VPt4 (I4/m) was studied in r2SCAN, where its unsigned on-site spin magnetic moment (V, w/ SOC) equals 1.00 μB.